First-principles data

Within HSE, a substitutional nitrogen impurity (N_O) in amorphous InGaZnO4 prepared by melt quenching at 3 K/ps (Fermi level at Ec, μ referenced to ½E[N2] and ½E[O2]) (remark: a learned potential made the glass; not checked against measurements, and a related check on crystals missed) is found to have a root-mean-square deviation of the formation energy from its site average, charge +1 of 0.37 eV and a root-mean-square deviation of the formation energy from its site average, charge -1 of 0.28 eV.